Simulation summary

Formula; Space group; Functional; Result
copper niobium oxide CuNb3O8; P21/c; r2SCAN shifted to the HSE06 gap; "refractive index (589 nm, nearly ⊥ bc plane) 2.93; refractive index at 7° from [001] at a wavelength of 589 nm 3.23; b-axis refractive index at 589 nm 3.19"
Zn2AsAt; I-42d; r2SCAN shifted to the HSE06 gap + SOC; "no(589 nm) 3.18; nc(589 nm) 3.16"
lanthanum neptunium nitride LaNpN3; Pnma; r2SCAN shifted to the HSE06 gap; "refractive index at 589 nm for light polarized along a 3.42; b-axis refractive index at 589 nm 3.57; nc(589 nm) 3.53"
beta-AgIO3; -; r2SCAN+rVV10 shifted to the HSE06 gap; "refractive index at 589 nm for light polarized along a 2.14; b-axis refractive index at 589 nm 2.24; nc(589 nm) 2.18"
palladium fluoride PdF5; C2/c; r2SCAN+rVV10 shifted to the HSE06 gap; "refractive index at 10° from [001] at a wavelength of 589 nm 1.29; b-axis refractive index at 589 nm 1.92; index of refraction at 12° to the a-axis for a wavelength of 589 nm 3.01"
K2Zn2TeO6; C2/m; r2SCAN shifted to the HSE06 gap; "RI (λ = 589 nm, ⊥ ab plane) 1.74; refractive index at 589 nm for light polarized along a 1.81; b-axis refractive index at 589 nm 1.81"
lithium iron oxide Li7Fe5O12; C2; r2SCAN+U shifted to the HSE06 gap; "index of refraction at 11° to the a-axis for a wavelength of 589 nm 2.69; refractive index at 19° from [001] at a wavelength of 589 nm 2.81; b-axis refractive index at 589 nm 3.22"
Cs2P2S6; Immm; r2SCAN+rVV10 shifted to the HSE06 gap; "refractive index at 589 nm for light polarized along a 2.18; b-axis refractive index at 589 nm 1.96; nc(589 nm) 2.17"
MnV(PO4)2; P21/m; r2SCAN+U shifted to the HSE06 gap; "index of refraction at 42° to the a-axis for a wavelength of 589 nm 1.77; b-axis refractive index at 589 nm 1.68; refractive index at 43° from [001] at a wavelength of 589 nm 2.58"
lanthanum holmium palladium selenide LaHoPdSe3; P21/m; r2SCAN shifted to the HSE06 gap; "index of refraction at 39° to the a-axis for a wavelength of 589 nm 3.23; b-axis refractive index at 589 nm 3.51; refractive index at 25° from [001] at a wavelength of 589 nm 3.73"
Na3Pu3TeS8; R-3m; r2SCAN shifted to the HSE06 gap; "no(589 nm) 2.99; nc(589 nm) 2.34"
C6H10O3; P32; r2SCAN+rVV10 shifted to the HSE06 gap; "no(589 nm) 1.56; nc(589 nm) 1.61"
monoclinic Li3In2(PO4)3; -; r2SCAN shifted to the HSE06 gap; "refractive index (589 nm, nearly ⊥ bc plane) 1.64; b-axis refractive index at 589 nm 1.64; refractive index at 8° from [001] at a wavelength of 589 nm 1.65"
indium titanium vanadium chloride InTiVCl6; C2/c; r2SCAN+U+rVV10 shifted to the HSE06 gap; "b-axis refractive index at 589 nm 2.05; refractive index at 26° from [001] at a wavelength of 589 nm 2.11; index of refraction at 26° to the a-axis for a wavelength of 589 nm 2.22"
SrCoO2Br; Cmcm; r2SCAN+U shifted to the HSE06 gap; "refractive index at 589 nm for light polarized along a 1.98; b-axis refractive index at 589 nm 1.74; nc(589 nm) 2.07"
C14H17N3S; P-1; r2SCAN+rVV10 shifted to the HSE06 gap; "index of refraction at 29° to the a-axis for a wavelength of 589 nm 1.61; refractive index at 48° from [001] at a wavelength of 589 nm 2.00; refractive index at 59° from [001] at a wavelength of 589 nm 3.48"